Formula, Symmetry, System, Theory, Remark, Result
amorphous indium zinc oxide with an atomic In:Zn ratio of 1:2, -, "O atom (neighbours Zn at 1.97 Å (which has 4 O), Zn at 2.05 Å (4 O), Zn at 2.07 Å (5 O), In at 2.10 Å (6 O)), pristine structure from quench run 5, 1 eV line broadening, absolute energy scale set by the measured peak of ZnO", r2SCAN with a full core hole, such values missed their lab check; a learned potential made the glass, "oxygen K-edge XAS onset (0.25 Mb cross-section threshold) 532.17 eV; O K-edge absorption centroid position in the 528–548 eV window 538.51 eV; O K-edge XAS peak position (1st of 3 peaks) 534.1 eV; position of the 2nd of 3 oxygen K-edge absorption peaks 537.0 eV; E_peak (O K-edge absorption, peak 3 of 3) 547.0 eV"
IrO(cod)* → Ir(cod)* + O* on the Ir(100) surface, -, "cod: 1,5-cyclooctadiene", optB88-vdW//rev-vdW-DF2, the same calculation in rev-vdW-DF2 missed its lab check, activation energy (Ea) relative to the adsorbed reactant state 0.36 eV
single In adatom on the Cu(100) surface, -, -, r2SCAN+rVV10, this method missed its lab check on barriers, hopping barrier along the easiest diffusion direction 0.276 eV; surface exchange barrier 0.905 eV
equiatomic cobalt-iron, Pm-3m, under [111] uniaxial tensile stress, DFT (PBEsol), not checked against measurements; in PBEsol an instability sets in before the peak, critical engineering strain εc at peak tensile stress 27.5 %
non-crystalline In–Ga–Zn oxide with [In]:[Ga]:[Zn] = 4:1:1, -, "Zn atom (bonded to 4 O; 2.31 Å from the defect) at an O vacancy holding two H (charge +2; as one H on metal and a hydroxyl; the missing O was bonded to 3 In and 1 Zn; nearest metals In at 2.1 Å, In at 2.3 Å, Zn at 2.3 Å, In at 2.6 Å and Ga at 3.3 Å)", DFT (r2SCAN), such values missed their lab check; a learned potential made the glass, nuclear quadrupole coupling constant C_Q of ⁶⁷Zn 46.9 MHz; quadrupolar asymmetry parameter ηQ 0.85
adsorbate-free Al(111) surface, -, "ordered monolayer of the carboxylic acid C13H23F3O2 (R-COOH → RCOO* + ½ H2, R = 12,12,12-trifluorododecyl), 4.84 molecules/nm², 1 per cell", BEEF-vdW on rev-vdW-DF2 geometries, this kind of calculation missed its lab check; such changes were mostly too negative; a thicker slab binds a little more weakly, work function change upon coating 0.00 eV
N interfacial diffusion along the coincidence boundary between Rh(111) and 3C-SiC(111) terminated by Si, -, "periodic interface cell with 4:3 surface cells, 30° between the lattices, SiC strain 0.7% × 0.7%", DFT (PBEsol), the same calculation in r2SCAN missed its lab check; an idealized interface, E_segr vs the solute in its ground-state site in bulk Rh (<0 = bound) -0.84 eV
4H-SiC, P63mc, "Mg on Si's site next to a vacancy of Si, on the quasi-cubic site of Si and the quasi-cubic site of Si, net spin 1 μB at charge -1 and 2 μB at charge -2, in a metastable form at charge -2", DFT (r2SCAN), "the same atoms are lower as another defect; may be a broken-symmetry spin state; the spin is unsure; the pair isn't bound at some charges; one vibration describes it poorly; other motions may carry the capture; such barriers missed their lab check, and real ones can be far lower", "Eb (Marcus), hole capture, q = -2 0.23 eV"
polar orthorhombic ZrO2 (space group 29) with a cation-site Sn fraction of 6.25%, -, "Zr30Sn2O64 SQS (one configuration), (111) film, in-plane strain -2% biaxial, single domain, long axis labelled 1, polarization axis labelled 3 with its sense taken from the fluorite parent", DFT (PBEsol), not checked against measurements, "effective piezoelectric coefficient d33,f of a clamped film along the film normal -3.50 pm/V"
α-cristobalite SiO2(101) surface with 4.9 single silanol groups per nm², -, "C atom (in C5H7CuO2; bonded to H and 2 C) of the adsorbed product of the step O-H* + Cu(acac)2 → O-Cu(acac)* + Hacac, adsorbate coverage of 0.61 per nm²", r2SCAN on r2SCAN+rVV10 geometries, the product may have lower forms, Bader charge on C in the ground state 0.06 e; Bader charge of C with the core hole (hole charge included) -1.28 e; Bader electrons gained by the adsorbate upon core-hole creation (overestimates the charge transfer) 0.18
hydrogen adatom on Si-terminated NiSi2(111) bearing 5.2 preadsorbed hydrogen atoms per square nanometre, -, lateral cell area: 1.15 nm², r2SCAN+rVV10//rev-vdW-DF2, the same calculation in rev-vdW-DF2 missed its lab check on clean surfaces, reaction energy of formation from gaseous H2 -0.37 eV; shift in adsorption energy vs. the clean surface (positive if weaker) 0.04 eV
gaseous Sc(iPr)Cl2, -, name: dichloro(isopropyl)scandium, binary-encounter-Bethe (BEB) theory on Hartree-Fock orbitals with an ωB97M-V threshold, not checked against measurements, peak electron-impact TICS 17.5 Å²; peak position of the electron-impact ionization cross section 72 eV
non-crystalline In–Ga–Zn oxide with [In]:[Ga]:[Zn] = 2:1:1, -, "O atom (bonded to 3 In and 1 Zn at 2.00 to 2.28 Å), pristine, quenched model 8", HSE06 on r2SCAN geometries, such values missed their lab check; a learned potential made the glass, ¹⁷O quadrupole coupling constant (C_Q) 2.85 MHz
hydrogen-passivated Ge(100)-2×1 surface with a single H on every dimer atom, -, "O atom (in HO3Ru; bonded to H and Ru, and to Ge of the surface) of reacted RuO4 (split into GeHO3Ru (with GeH from the slab, on Ge) and O (on Ge)), adsorbate coverage of 0.78 per nm²", HSE06 ΔSCF on r2SCAN+rVV10 geometries, "its lab check passed, but had no case like this; other products may be lower; less sure, as electrons probably drifted into a level that the hole pulls down", "O 1s binding energy (referenced to the vacuum level of the adsorbate-free surface, calibrated to one measured line) 535.95 eV"
tetragonal hafnium dioxide, -, "Co interstitial, best-case growth conditions for incorporation, μ_Co = 0 eV with the elemental standard state as zero", r2SCAN with HSE06 band edges, a lower state may be missing; not checked against measurements, E_form at the VBM (q = +6) -11.34 eV; E_form at the VBM (q = +5) -9.95 eV; E_form at the VBM (q = +4) -6.96 eV; E_form at the VBM (q = +3) -5.81 eV; E_form at the VBM (q = +2) -3.24 eV; E_form at the VBM (q = +1) -0.25 eV
amorphous indium zinc oxide with an atomic In:Zn ratio of 2:1, -, "O atom (of a hydroxyl; neighbours Zn at 1.99 Å (which has 4 O), In at 2.15 Å (5 O), Zn at 2.32 Å (5 O); H at 0.987 Å; 0.99 Å from the defect) at interstitial H (charge +1; as a hydroxyl; nearest metals Zn at 2.3 Å, Zn at 2.4 Å, In at 2.7 Å, Zn at 2.9 Å and In at 2.9 Å)", LAK with a full core hole on r2SCAN geometries, such values missed their lab check; a learned potential made the glass, oxygen K-edge absorption threshold shift ΔE relative to the same atom in the absence of the defect 2.18 eV; O K-edge XAS centroid shift vs. the same atom in the defect-free structure 0.95 eV